Computed values

* amorphous Ga-Zn oxide (Ga:Zn = 1:2), Zn atom (neighbours O at 1.91, 1.95, 1.96 and 2.13 Å; nearest metal Zn at 2.82 Å; 4.65 Å from the defect) at an O vacancy (charge +1; the missing O was bonded to 1 Ga and 2 Zn; nearest metals Ga at 1.6 Å, Zn at 1.9 Å, Zn at 2.1 Å, Ga at 2.9 Å and Zn at 3.4 Å): HSE06 on r²SCAN geometries (remark: not checked against measurements; a learned potential made the glass; the isotropic part lacks core polarization; this form is never the stable one in HSE06) Fermi contact term a_iso for ⁶⁷Zn 8.8 MHz, smallest-magnitude principal value of the ⁶⁷Zn hyperfine tensor 8.1 MHz, zinc-67 principal hyperfine parameter A of intermediate magnitude 8.5 MHz, principal ⁶⁷Zn hyperfine coupling constant of largest magnitude 9.7 MHz